First-principles data

rev-vdW-DF2 run on Mn in place of one Ir atom 0.7 Å below the stepped Ir(211) surface finished: h_Mn above the clean-surface top atomic plane = -0.64 Å, off-center displacement of Mn = 0.08 Å, d_min(Mn–Ir) = 2.59 Å, Bader charge of the manganese atom = 0.82 e, change in the slab's magnetic moment = 3.4 μB, maximum relaxation distance of any host atom = 0.06 Å
rev-vdW-DF2 run on overall reaction WCl₅(g) + (9/2) SiH₃N(CH₃)₂(g) = WSi₂(s) + (9/2) HN(CH₃)₂(g) + (5/2) SiCl₂(g) + (9/2) H₂(g) (remark: this method missed its lab check, putting depositions too far uphill) finished: electronic contribution to the reaction energy = 0.07 eV, reaction Gibbs energy at 200 °C with all gaseous species at partial pressures of 1 bar = -3.43 eV, reaction Gibbs energy at 300 °C with all gaseous species at partial pressures of 1 bar = -4.15 eV, reaction Gibbs energy at 400 °C with all gaseous species at partial pressures of 1 bar = -4.87 eV
r²SCAN run on orthorhombic NiPdTe (#62), structure optimized with r2SCAN, axes chosen so that a > c > b finished: ρ₀λ product along a (constant mean free path approximation) = 22.2 ×10⁻¹⁶ Ω m², product of bulk resistivity and electron mean free path for current along b, with constant mean free path = 12.1 ×10⁻¹⁶ Ω m², (ρ₀λ)_c, constant mean free path = 18.8 ×10⁻¹⁶ Ω m², ρ_0λ from the directionally averaged conductivity in the constant-mean-free-path approximation = 16.6 ×10⁻¹⁶ Ω m²
transition-state theory on rev-vdW-DF2//r2SCAN+rVV10 run on clean Ru(0001) surface, RuO4 adsorbed on a full inhibitor layer of hexanethiol (bound by HexSH → C6H13S* + ½ H2; 5.7 per nm²), 10 Pa gas pressure, 1.57 nm² cell (remark: not checked against measurements; each molecule is taken to wait as the bound ion; the adsorbed precursor is ionized, so this holds only at about one per cell; with estimated vibrations) finished: log10 of the fractional coverage of physisorbed or chemisorbed intact molecules in equilibrium with the gas at 250 °C, not counting reactions = -3.2
rev-vdW-DF2 run on Ru substituting for one Si atom at a depth of 4.5 Å in Si-terminated CoSi₂(111) (remark: this method missed its lab check on pure metals; the thin clean slab is slightly more stable with its upper planes slid) finished: formation energy of substitutional Ru on the Si site (referenced to the elemental solids) = 0.37 eV, ΔE_seg (this site minus the equivalent site at 6.1 Å depth) = -0.01 eV
transition-state theory on CCSD(T)//PBE0-D3(BJ) with Lindemann falloff run on gas-phase reaction SiH2Cl2 → SiHCl + HCl (remark: the same calculation in ωB97M-V missed its lab check on main-group rates) finished: log10 of the rate coefficient in s⁻¹ at 300 °C with N₂ as bath gas at 100 Pa = -13.7
ωB97M-V/SMD//B3LYP-D4 run on Si-N bond scission by aqueous H₂SO₄ in Si(NH₂)₃-N(SiH₃)₂ (a model cluster for Si3N4), explicit solvation by 3 extra waters, 1 molar etchant in preassociated form, associative channel (remark: this method missed its lab check; probably overstates the barrier, as another protonated group would leave first; ωB97M-V's Si-N barriers are far below those from measured etch rates) finished: Gibbs free energy barrier at 25 °C (largest rise from the reactants or any preceding minimum) = 83.3 kJ mol⁻¹, lg(k/s⁻¹) per bond from Eyring theory at 25 °C and c(preassociated etchant) = 1 mol/L = -1.8
r²SCAN run on sinoite (Si₂N₂O), Bi_Si, in the q = +1 charge state finished: net atomic charge from Bader analysis for one O atom 2.0 Å from the center of the defect = -1.29 e, mean QTAIM charge q(N) of 3 atoms 2.0 Å from the centre of the defect = -1.90 e, mean QTAIM charge q(Si) of 4 atoms 3.1 Å from the centre of the defect = 3.13 e, mean QTAIM charge q(N) of 2 atoms 3.2 Å from the centre of the defect = -2.30 e, mean QTAIM charge q(Si) of 2 atoms 3.2 Å from the centre of the defect = 3.12 e, net atomic charge from Bader analysis for one O atom 3.3 Å from the center of the defect = -1.64 e